At the r2SCAN-D4//ωB97X-D3(BJ) level, the reactant complex of the gas-phase reaction Zr(N(CH3)2)4 + Si(NH2)4 → Zr(NHSi(NH2)3)(N(CH3)2)3 + HN(CH3)2 (singlet; second reactant: a molecular model of an amino group; surface modeled: silicon nitride) (remark: not checked against measurements) shows a ΔH_298 with respect to the isolated reactants of -56.1 kJ mol⁻¹.
According to PW6B95-D3(BJ)//ωB97X-D3(BJ), the reactant complex of the gas-phase reaction HfCpCl3 + C6H5OH → Hf(OC6H5)CpCl2 + HCl (singlet; second reactant: a molecular model of a phenolic hydroxyl; surface modeled: an oxidised carbon mask, or a resist) (remark: not checked against measurements) has a ΔH_298 with respect to the isolated reactants of -35.6 kJ mol⁻¹.
At the ωB97M-V//ωB97X-D3(BJ) level, the reactant complex of the gas-phase insertion AlCl3 + SiF2 → Al(SiClF2)Cl2 (singlet) (remark: not checked against measurements) shows a ΔH_298 with respect to the isolated reactants of -84.8 kJ mol⁻¹.
At the r2SCAN-D4//ωB97X-D3(BJ) level, the product complex of the gas-phase silylation Nb(N(CH3)2)5 + SiH4 → Nb(N(CH3)2)4(SiH3) + HN(CH3)2 (singlet) (remark: not checked against measurements) shows a ΔH_298 with respect to the isolated reactants of 28.6 kJ mol⁻¹.